Calculated properties

tetragonal LiSbSe₂ (#141), -1.5% biaxial strain in the (100) plane | DFT-PBE | strain energy 3.748 meV atom⁻¹ | mean in-plane normal stress in the tension-positive convention -1.751 GPa
monoclinic Ti₂IrPdSi₄ (#6), +3% biaxial strain in the (001) plane, other dimensions held | MACE-MPA-0 (machine-learned potential) | strain energy 24.84 meV atom⁻¹ | mean in-plane normal stress in the tension-positive convention 8.471 GPa
monoclinic CoNiSb₆ (#12), +2% biaxial strain in the (001) plane | DFT-PBE | strain energy 8.425 meV atom⁻¹ | mean in-plane normal stress in the tension-positive convention 2.717 GPa
orthorhombic ZrTi₃O₈ (#21), +3% uniaxial strain along [001] | DFT-PBEsol | strain energy 4.966 meV atom⁻¹ | σ_uniaxial (tensile > 0) 4.564 GPa
trigonal MgZn₂O₃ (#164), +4.5% biaxial strain in the (0001) plane, other dimensions held | SevenNet-0 (machine-learned potential) | strain energy 46.78 meV atom⁻¹ | mean in-plane normal stress in the tension-positive convention 15.61 GPa
polar orthorhombic ZrO₂, -1% biaxial strain in the (001) plane | rigid-ion Morse (force field) | strain energy 4.514 meV atom⁻¹ | mean in-plane normal stress in the tension-positive convention -6.439 GPa
orthorhombic Hf₃ZrO₈ (#38), +0.75% biaxial strain in the (010) plane | DFT-PBEsol | strain energy 0.997 meV atom⁻¹ | mean in-plane normal stress in the tension-positive convention 2.233 GPa
HfSnSi2O8 (I-4m2), -0.5% uniaxial strain along [001] | MACE-MPA-0 (machine-learned potential) | strain energy 0.303 meV atom⁻¹ | σ_uniaxial (tensile > 0) -1.770 GPa